DFT results

IrRh2FeO8 (Cmmm) | r2SCAN+U | DOS(EF) (with SOC) 0.40 per eV per atom
PtPdFe6 (Cmmm) | r2SCAN meta-GGA | DOS(EF) (with SOC) 0.65 per eV per atom
IrRhRbSb2 (I-4m2) | r2SCAN+rVV10 | DOS(EF) (with SOC) 0.30 per eV per atom
VAg2Rb2Te4 (C222) | r2SCAN+rVV10 | DOS(EF) (with SOC) 0.26 per eV per atom